DFT results

Crystal  Symmetry  Case  Method  Result  experiment
Ca2WO5  P21/c  electron transport  HSE06+SOC  300 K Seebeck coefficient when doped to 1e+18 carriers per cubic centimeter -684 μV K⁻¹; 300 K Seebeck coefficient when doped to 1e+19 carriers per cubic centimeter -486 μV K⁻¹; 300 K Seebeck coefficient when doped to 1e+20 carriers per cubic centimeter -297 μV K⁻¹; 300 K Seebeck coefficient when doped to 1e+21 carriers per cubic centimeter -132 μV K⁻¹  -
CeSF  P4/nmm  -  r2SCAN+U and PBEsol+U  electronic contribution to the dielectric constant 6.00; ionic contribution to the dielectric constant 13.5; real part of the refractive index 2.45; birefringence 0.326; sub-bandgap reflectance 0.177; optical polarizability 8.32 Å³ per formula unit  refractive index 2.03 (tetragonal, PbFCl type, least principal value, immersion)
Zn3Al2SeS5  R3  electron transport  HSE06+SOC  maximum power factor per unit relaxation time (PF/τ) at room temperature 9.8 ×10¹⁰ W/(m K² s); maximum power factor per unit relaxation time (PF/τ) at 600 K 28 ×10¹⁰ W/(m K² s); maximum power factor per unit relaxation time (PF/τ) at 900 K 44 ×10¹⁰ W/(m K² s)  -
barium dititanate (BaTi2O5)  Pnma  at 600 K  r2SCAN  lattice thermal conductivity along the a axis within a single 100 nm grain 1.5 W/(m K); lattice contribution to the thermal conductivity along b within one grain of size 100 nm 2.7 W/(m K); lattice thermal conductivity along the c axis within a single 100 nm grain 2.0 W/(m K)  -
SrCrP2O7  P21/c  -  r2SCAN+U  Sr RMS displacement per axis at 0 K 0.042 Å; Cr RMS displacement per axis at 0 K 0.043 Å; P RMS displacement per axis at 0 K 0.041 Å; O RMS displacement per axis at 0 K 0.059 Å  -
tetragonal Ba2YCu3O6  -  -  r2SCAN  rms displacement of O along c at 298 K 0.106 Å; rms thermal displacement of O atoms normal to the c axis at 298 K 0.088 Å  -
BaCrAsO6  P312  at 600 K  r2SCAN+U  lattice thermal conductivity 2.6 W/(m K); lattice thermal conductivity κl in the absence of isotopic disorder 2.6 W/(m K); lattice thermal conductivity at a grain size of 100 nm 2.3 W/(m K); phonon thermal diffusivity 0.95 mm²/s; isochoric heat capacity Cv 2.78 MJ/(m³ K); anharmonic linewidth/frequency (heat-capacity-weighted, %) 5.3  -
La4Si2O7S3  I41/amd  -  r2SCAN  isochoric specific heat capacity (298 K) 0.377 J g⁻¹ K⁻¹  -